With ωB97M-V//ωB97X-D3(BJ), we obtain for the exchange reaction MoF5(g) + Al(N(CH3)2)3(g) → Mo(N(CH3)2)F4(g) + Al(N(CH3)2)2F(g) (remark: not checked against measurements) a reaction enthalpy ΔHr (298 K) of -152.3 kJ mol⁻¹, a Gibbs free energy of the products relative to the reactants at 100 °C and 1 bar of -155.2 kJ mol⁻¹, a Gibbs free energy of the products relative to the reactants at 200 °C and 1 bar of -156.3 kJ mol⁻¹, a Gibbs free energy of the products relative to the reactants at 300 °C and 1 bar of -157.4 kJ mol⁻¹ and a Gibbs free energy of the products relative to the reactants at 400 °C and 1 bar of -158.7 kJ mol⁻¹. With r2SCAN-D4//ωB97X-D3(BJ), we obtain for the gas-phase reaction MoCp2 + SiH3NHSiH3 → MoH(N(SiH3)2)Cp2 (second reactant: a molecular model of an imide bridge; surface modeled: silicon nitride) (remark: not checked against measurements) a reaction enthalpy ΔHr (298 K) of -115.2 kJ mol⁻¹. With PW6B95-D3(BJ)//ωB97X-D3(BJ), we obtain for the gas-phase silylation Ti(CH3)Cl3 + Si2Cl6 → Ti(SiCl3)(CH3)Cl2 + SiCl4 (remark: not checked against measurements) a reaction enthalpy ΔHr (298 K) of 85.1 kJ mol⁻¹. Calculations on the gas-phase protolysis WH2Cp2 + H2O2 → WH(OOH)Cp2 + H2 with PBE0-D3(BJ)//ωB97X-D3(BJ) (remark: the same calculation in ωB97M-V missed its lab check on transition metals' reaction enthalpies) yield a reaction enthalpy ΔHr (298 K) of -8.3 kJ mol⁻¹. With r2SCAN-D4//ωB97X-D3(BJ), we obtain for the protonolysis reaction Nb(CH3)3Cl2(g) + CH3OH(g) → Nb(CH3O)(CH3)2Cl2(g) + CH4(g) (remark: the same calculation in ωB97M-V missed its lab check on transition metals' reaction enthalpies) a reaction enthalpy ΔHr (298 K) of -179.4 kJ mol⁻¹. With CCSD(T)//ωB97X-D3(BJ), we obtain for the vapor-phase ligand metathesis of CoCl2 with SiH2I2 giving CoClI and SiH2ClI (remark: not checked against measurements) a reaction enthalpy ΔHr (298 K) of -27.3 kJ mol⁻¹. With r2SCAN-D4//ωB97X-D3(BJ), we obtain for the gas-phase ligand exchange SiH(N(CH3)2)3 + Zn(C2H5)2 → SiH(CH2CH3)(N(CH3)2)2 + Zn(N(CH3)2)(C2H5) (remark: not checked against measurements) a reaction enthalpy ΔHr (298 K) of 27.6 kJ mol⁻¹. Calculations on the homogeneous gas reaction Nb(CH3)3Cl2 + SiF2 → Nb(SiF2CH3)(CH3)2Cl2 (bond insertion) with ωB97M-V//ωB97X-D3(BJ) (remark: this method missed its lab check on transition metals' reaction enthalpies) yield a reaction enthalpy ΔHr (298 K) of -153.4 kJ mol⁻¹, a Gibbs free energy of the products relative to the reactants at 100 °C and 1 bar of -85.9 kJ mol⁻¹, a Gibbs free energy of the products relative to the reactants at 200 °C and 1 bar of -68.0 kJ mol⁻¹, a Gibbs free energy of the products relative to the reactants at 300 °C and 1 bar of -50.3 kJ mol⁻¹ and a Gibbs free energy of the products relative to the reactants at 400 °C and 1 bar of -32.9 kJ mol⁻¹. With PBE0-D3(BJ)//ωB97X-D3(BJ), we obtain for the gas-phase protolysis Hf(N(CH3)2)3Cp + HI → Hf(N(CH3)2)3I + CpH (remark: the same calculation in ωB97M-V missed its lab check on transition metals' reaction enthalpies) a reaction enthalpy ΔHr (298 K) of -36.0 kJ mol⁻¹. With PW6B95-D3(BJ)//ωB97X-D3(BJ), we obtain for the vapor-phase ligand metathesis of CoCl2 with AlI3 giving CoClI and AlClI2 (remark: not checked against measurements) a reaction enthalpy ΔHr (298 K) of -25.2 kJ mol⁻¹. With r2SCAN-D4//ωB97X-D3(BJ), we obtain for the gas-phase ligand exchange Rh(MeCp)(chd) + AlCl3 → Rh(chd)Cl + Al(MeCp)Cl2 (chd: 1,3-cyclohexadiene) (remark: not checked against measurements) a reaction enthalpy ΔHr (298 K) of 131.0 kJ mol⁻¹. Calculations on the vapor-phase protonolysis of Sn(N(CH3)2)4 with N2H4, yielding Sn(N(CH3)2)3(NH2NH) + HN(CH3)2 with PBE0-D3(BJ)//ωB97X-D3(BJ) yield a reaction enthalpy ΔHr (298 K) of 3.2 kJ mol⁻¹.